Simulation summary

Y-doped tetragonal (P42/nmc) Hf0.5Zr0.5O2 with Y on 6.25% of cation sites and compensating vacancies on 1.56% of O sites, clamped to the polar phase's (111) plane at -1% biaxial strain, in its own lowest orientation, one quasi-random Hf15Zr15Y2O63 cell; HSE06 on r2SCAN+rVV10 geometries (remark: the same calculation in r2SCAN+rVV10 missed its lab check); energy relative to the polar orthorhombic Pca2_1 film: 15.5 meV per formula unit
the gas-phase dissociative ionization e⁻ + BMe3(NH3) → BMe3 + NH3⁺ + 2 e⁻; CCSD(T)//ωB97X-D3(BJ) (remark: not checked against measurements); reaction threshold energy from thermochemistry at 0 K: 10.70 eV
Si (No. 227), 30° Shockley partial dislocation with an Mo interstitial, Burgers vector 1/6⟨112⟩, line along ⟨110⟩, glide plane (111), core structure: glide set, with its core atoms paired along the line, one defect per 15.4 Å of line; r²SCAN (remark: this method missed its lab check); binding energy to the dislocation in charge state 0 (positive = attractive): 0.09 eV; binding energy to the dislocation in charge state +1 (positive = attractive): 0.16 eV
SiF2(CH3)2 adsorbed on the Mo (110) facet; detailed balance with unit sticking on rev-vdW-DF2 (remark: this method missed its lab check on binding energies); log10 of the desorption rate constant in s⁻¹ at 200 °C: 11.6; log10 of the desorption rate constant in s⁻¹ at 300 °C: 12.2; log10 of the desorption rate constant in s⁻¹ at 400 °C: 12.7
an extra La atom in hydrogenated amorphous silicon carbonitride (SiCN:H) with 39% H, charge 0, mean over cells' lowest sites; r²SCAN (remark: this method missed its lab check; the glass is a bond-switching model); shortest interatomic distance from La: 2.32 Å
α-cristobalite SiO2(101) with 4.9 single Si-OH groups per nm², reaction O-SiH(NMe2)2* + H → O-SiH(NMe2)* + HNMe2 (ligand's removal by a hydrogen atom; following O-H* + SiH(NMe2)3 → O-SiH(NMe2)2* + HNMe2; the grafted Si is bonded to one O of the surface), 1.63 nm² cell; HSE06-D3(BJ)//r2SCAN+rVV10 with a ωB97M-V cluster correction (remark: not checked against measurements); adsorption energy of the reactant before it reacts (negative values mean binding): 0.05 eV; net reaction energy including product desorption, from separated reactants to separated products: 0.41 eV
AlCl(NH2)2 → Al(NH2)2 + Cl (gas phase); B2GP-PLYP-D3(BJ)//ωB97X-D3(BJ) (remark: not checked against measurements); bond strength (BDE, 0 K): 5.19 eV
F⁻ attack on a NbO(OH)2-ONbO(OH)2 cluster representing Nb2O5 with Nb–O bond rupture in aqueous medium, 3 further explicit waters, etchant at 1 mol/L, a path on which the metal first binds the new group; ωB97M-V/C-PCM//B3LYP-D4 (remark: this method missed its lab check; includes the metal's uptake of water; the metal may hold too few waters; forms with a further bridge, which can be much lower, were left out); Gibbs free energy of association of the separated reactants into the reactant complex at 25 °C: -21.8 kJ/mol; Gibbs free energy of the first transition state (Nb-F bond formation) relative to the separated reactants at 25 °C: -21.7 kJ/mol; free energy at 25 °C of the intermediate with the bond unbroken and a new non-aqua ligand on the metal centre, relative to the isolated reactants: -74.2 kJ/mol; Gibbs free energy of TS2 (Nb–O bond cleavage) relative to the separated reactants at 25 °C: -8.0 kJ/mol; free energy of the product complex with respect to the isolated reactants at 25 °C: -34.7 kJ/mol
the reaction Si3H8* → SiH3SiHSiH3* + H* on Si-terminated hexagonal MoSi2(10-11); optB88-vdW//rev-vdW-DF2 (remark: the same calculation in rev-vdW-DF2 missed its lab check; the saddle is mainly another motion than the bond's breaking); ETS − EIS, with the adsorbed reactant as initial state: 0.22 eV; apparent activation energy relative to the gas-phase reactant: -0.41 eV
TiI* + H* → Ti* + HI* over the N/Ti-terminated TiN (100) surface; optB88-vdW//rev-vdW-DF2 (remark: this method puts whole depositions too far uphill); ΔE of reaction with adsorbates at infinite separation: 2.25 eV
β-Si3N4(0001), surface coverage 6.0 NH2 nm⁻² and 6.0 NH nm⁻², reaction N-Hf(NH2)(NEtMe)2* + NH3 → N-Hf(NH2)2(NEtMe)* + HNEtMe (co-reactant's ligand exchange; following N-H* + Hf(NEtMe)4 → N-Hf(NEtMe)3* + HNEtMe and then N-Hf(NEtMe)3* + NH3 → N-Hf(NH2)(NEtMe)2* + HNEtMe; the grafted Hf is bonded to one NH and one NH2 of the surface), 1.50 nm² cell; rev-vdW-DF2//r2SCAN+rVV10 (remark: r2SCAN+rVV10 missed its lab check on barriers); energy barrier measured from the adsorbed state: 0.82 eV; TS energy vs. separated reactants: 0.28 eV; ΔE‡_rev (adsorbed products): 0.37 eV; overall activation energy, largest rise from any state to a later one, with desorption included: 0.88 eV
isolated Nb⁰–Cs⁰ atom pair, lowest electronic state found, relative to the separate atoms; scalar-relativistic LDA (remark: not checked against measurements); two-body interaction energy at 2.4 Å separation: -0.535 eV; two-body interaction energy at 2.6 Å separation: -1.156 eV; two-body interaction energy at 2.8 Å separation: -1.372 eV
gaseous PCl5, name: phosphorus pentachloride; ωB97M-V//ωB97X-D3(BJ); E⁺(R_cation) − E⁺(R_neutral) for a cation made of weakly interacting fragments: -1.81 eV; ΔE for anion relaxation from the neutral equilibrium structure: -1.31 eV
H abstraction from adsorbed AlH3(N(CH3)3), giving AlH2(N(CH3)3)* + H*, on Al-terminated Al3Ti(110); rev-vdW-DF2; Al-H separation at the saddle point for the dissociating bond: 2.17 Å; magnitude of the imaginary vibrational wavenumber at the saddle point, slab kept rigid: 317 cm-1; total net Bader charge of the adsorbed species in the TS geometry: -1.22 e; zero-point vibrational energy correction to the forward reaction barrier: -0.06 eV
amorphous Al2O3 with 7.2 OH per nm², reaction [C2H5O]* + HfCl4 → Cl* + [C2H5O]HfCl3 at a full inhibitor layer of ethanol (bound by EtOH + OH* → C2H5O* + H2O; 5.4 per nm²), 1.11 nm² cell; optB88-vdW//r2SCAN+rVV10 (remark: not checked against measurements; from a constrained structure, not a true saddle; one patch of a glass that a learned potential made; the slab has a lower form); apparent activation energy relative to the separated reactants: -0.53 eV; reaction barrier from the adsorbed state: 0.44 eV
gaseous RuCl4, name: ruthenium tetrachloride; ωB97X-D3(BJ) (remark: a ground state's spin is unsure); Ru Hirshfeld charge: 0.51 e; Hirshfeld charge per Cl atom: -0.13 e
Ta(NH3)Br5_ads → Ta(HBr)(NH2)Br4_ads on TaN(10-11) (ε phase, N surface termination); harmonic transition-state theory on RPBE//rev-vdW-DF2 (remark: the path may rise further; only an estimate, as no saddle converged); base-10 logarithm of the forward reaction rate constant in s⁻¹ at 200 °C: 0.4; base-10 logarithm of the forward reaction rate constant in s⁻¹ at 300 °C: 2.6; base-10 logarithm of the forward reaction rate constant in s⁻¹ at 400 °C: 4.2
amorphous InGaZnO4, Zn atom (bonded to 4 O; 3.34 Å from the defect) at interstitial H (charge -1; as a hydroxyl; nearest metals Ga at 2.2 Å, Zn at 2.3 Å, Ga at 2.7 Å, Ga at 2.7 Å and In at 3.0 Å); LAK on r2SCAN geometries (remark: such values missed their lab check; a learned potential made the glass; metals trap two of the electrons, and in HSE06 such forms are almost never as stable as charge +1); ⁶⁷Zn quadrupolar coupling constant C_Q: -15.6 MHz
otherwise H-covered 4H-SiC(000-1) with bilayer steps, reaction SiHCl3(g) → SiHCl2* + Cl* (dissociative adsorption) at two neighbouring atoms of a step's edge (bare Si and bare Si), 2.62 nm² cell; transition-state theory on r2SCAN+rVV10 (remark: this method missed its lab check on barriers; a lower path may exist; a spin crossing wasn't calculated; its electronic state is in doubt); log10[k(1100 °C)/s⁻¹], starting from the adsorbed state: 11.4
gaseous OsOCl3, name: trichlorooxoosmium; ωB97M-V//ωB97X-D3(BJ); Os 5d character of the orbital vacated on vertical ionization: 56 %; Cl 3p character of the orbital vacated on vertical ionization: 39 %; r_rms of the orbital vacated on vertical ionisation: 1.8 Å
clean Cu(111) surface, Ru atom (bonded to 7 C) of intact adsorbed tricarbonyl(1,3-cyclohexadiene)ruthenium, coverage 1.14 per nm²; RPBE ΔSCF on r2SCAN+rVV10 geometries (remark: its lab check passed, but had no case like this; its calibration, in a metal, may not carry over; at best metastable, as a reacted form is lower; less sure for a transition metal in a compound); Ru 3d5/2 BE (vs. EF, one-point calibration to experiment): 281.00 eV
germanium-doped 4H-SiC (P6_3mc) containing 3.0×10²¹ cm⁻³ of substitutional Ge_Si (6.25% of that sublattice), periodic array of neutral dopants, site beside 4 C (hexagonal), at the undoped r2SCAN lattice, site symmetry 3m, no spin-orbit coupling; TASK on r2SCAN geometries (remark: not checked against measurements; another form is close in energy, and other methods may prefer it); EV(doped) − EV(undoped) with the host cores aligned: 0.033 eV; valence-band-edge spectral weight after doping: 97 %; Ge contribution to the valence band maximum: 3.2 %; dopant-induced CB edge shift (host-core reference): 0.069 eV; spectral weight retained by the conduction band edge: 98 %; percentage contribution of germanium to the conduction band minimum (CBM): 3.1 %
monoclinic HfO2 (No. 14), Co_Hf defect, charge 0, spin 5/2, about C1 symmetry, nucleus: O with 1 Co at 2.11 Å and 3 Hf at 2.14 to 2.26 Å, 2.11 Å from the atom with the most spin; r2SCAN on HSE06 geometries (remark: a lower, rearranged state exists); ¹⁷O CQ: -1.72 MHz; local spin population from Voronoi analysis: 0.127 electrons
porous organosilicate glass (SiCOH) with two methyl groups to three Si (modelled as Si27C18O45H54), reaction Si-O + NH3 → Si-NH2 + H-O of one molecule with one Si-O bond, at one 1.62 Å bond picked as typical, with the attacked Si bonded to 3 O and 1 C, and the leaving O to 2 Si at an angle of 152° to the bond, in the product; r2SCAN+rVV10 (remark: the glass is a bond-switching model); QTAIM charge of the attacked Si center: 3.12 e; net Bader charge on the departing O: -1.49 e; net atomic charge of the molecule's N from Bader analysis: -1.58 e; Bader effective charge of the H atom that undergoes transfer: 0.64 e
the gas-phase dissociative electron attachment e⁻ + HfCl2(OMe) → HfCl2⁻ + OCH3; ωB97M-V//ωB97X-D3(BJ) (remark: not checked against measurements); reaction threshold energy from thermochemistry at 0 K: 3.83 eV
isolated Ga⁰–Re⁰ atom pair, lowest electronic state found; scalar-relativistic r2SCAN; ε_HOMO(R = 0.8 Å): -5.29 eV; ε_HOMO(R = 0.9 Å): -5.35 eV; ε_HOMO(R = 1 Å): -5.01 eV; ε_HOMO(R = 1.1 Å): -4.43 eV; ε_HOMO(R = 1.2 Å): -4.86 eV; ε_HOMO(R = 1.3 Å): -4.44 eV
Ru(0001) with adsorbed GeH4 and no other surface species or termination layer, coverage 0.99 per nm², reacted: split into GeH (on Ru) and 3 × H (on Ru), 3 Ge-H bonds opened; rev-vdW-DF2 (remark: the same calculation in r2SCAN+rVV10 missed its lab check); adsorption energy of the reacted state relative to the gas-phase molecule (negative if exothermic): -3.77 eV
amorphous Ga-Zn oxide (Ga:Zn = 1:2), Zn atom (neighbours O at 1.91, 1.93 and 2.03 Å; H at 1.60 Å; nearest metal Zn at 2.61 Å; 1.6 Å from the defect) at interstitial H (charge -1; as H on metal; nearest metals Zn at 1.6 Å, Zn at 1.6 Å, Zn at 2.6 Å, Zn at 2.8 Å and Zn at 3.5 Å); r²SCAN (remark: not checked against measurements; a learned potential made the glass; usually not the lowest form at this charge; includes a lasting rearrangement of the glass; without the cell's charged background, about 0.2 eV higher per unit of positive charge; with the core hole its sign may differ); initial-state Zn 1s core-level shift (CLS) from the mean Zn binding energy in the defect-free film: 0.47 eV; initial-state Zn 1s core-level shift (CLS) from the same atom's binding energy in the pristine structure: 0.25 eV
paired La_Zr and V_O at the 180° DW on (010) in o-ZrO2 (Pca2_1), with the tetragonal pattern reversed and the polar layers in register, which is locally Pbca, charge +1, defect at (0, 0, 0) and (0.25, -0.25, -0.25) of the non-polar parent's cell, 3-fold O site, one defect per 54 Å² of wall, wall moving with oxygen crossing the cation plane; LDA on r2SCAN+rVV10 geometries (remark: not checked against measurements); clean-wall barrier for an equal wall area: 0.690 eV
clean Pt(111) surface, reaction H2 → H* + H*, 1.07 nm² cell; RPBE//r2SCAN+rVV10 (remark: not checked against measurements; its electronic state is in doubt); reaction energy before product desorption, relative to the separated reactants: -0.53 eV
Ta-for-Si substitution at the (011) twin boundary of C54-TiSi2, 3.53 solute atoms per nm², with a the shortest axis and c the longest; LAK + Landauer transport (remark: the same calculation in r2SCAN missed its lab check on pure metals' clean boundaries; may not be converged); change in specific resistance relative to the clean grain boundary: 0.91 fΩ m²; areal resistance: 1.72 fΩ m²; R̄: 51.5 %; Landauer–Büttiker conductance per unit area: 0.2985 ×10¹⁵ S/m²
reaction MnH(CO)3⁺(g) → MnH(CO)2⁺(g) + CO(g); ωB97M-V//ωB97X-D3(BJ) (remark: not checked against measurements; a ground state's spin is unsure); E_diss at 0 K: 0.65 eV